## reaction AlI3* → AlI2* + I* on Al-terminated θ-CuAl2(001) precovered with 2.2 dmap per nm², 1.83 nm² cell, dmap: 1-dimethylamino-2-propoxide
RPBE//rev-vdW-DF2 results
remark: the surface itself rearranges; the clean surface's cell may differ in width; the clean surface's value is doubtful
transition-state energy relative to that on the clean surface, both referenced to the gas phase: 0.96 eV

## α-cristobalite SiO₂(101) slab with single (Q3) silanols at a coverage of 4.9 nm⁻², surface O atom (bonded to H and Si, and to Sr of the adsorbate; 0.4 Å below the adsorbate-free surface's top heavy atom) beside intact adsorbed Sr(C5Me5)2, coverage 0.61 per nm²
r2SCAN ΔSCF on r2SCAN+rVV10 geometries results
remark: its lab check passed, but had no case like this; at best metastable, as a reacted form is lower
BE(O 1s) relative to E_vac of the surface prior to adsorption (single-line experimental calibration): 537.26 eV
O 1s chemical shift referenced to the substrate's own O 1s line: -0.71 eV
initial-state contribution to the O 1s core-level shift relative to the substrate peak: -0.27 eV
final-state term of ΔEB(O 1s) relative to the substrate peak: -0.44 eV

## Hf₀.₅Zr₀.₅O₂ (polar orthorhombic Pca2₁) doped with Sr on 3.12% of the cation sublattice and charge-balanced by vacancies on 1.56% of O sites, clamped to the polar phase's (001) plane at 0% biaxial strain, in its own lowest orientation, one quasi-random Zr16Hf15SrO63 cell
r2SCAN+rVV10 results
effective coordination number of O: 3.4
mean interatomic distance from O to its bonded neighbors: 2.137 Å

## silicon-rich hydrogenated amorphous silicon nitride (SiN:H) with 13% H (modelled as Si52N56H16), reaction Si-Si + HCl → Si-Cl + H-Si of one molecule with one Si-Si bond, at one 2.43 Å bond picked for a low transition state, with the attacked Si bonded to 3 N and 1 Si, and the leaving Si to 1 H, 2 N and 1 Si at angles of 106°, 110° and 117° to the bond
rev-vdW-DF2 on r2SCAN+rVV10 geometries results
remark: the same calculation in r2SCAN+rVV10 missed its lab check on reaction energies; the glass is a bond-switching model; other bonds change too; the attacked bond doesn't fully break
reaction energy relative to the gas-phase molecule and the pristine glass (negative = exothermic): 0.46 eV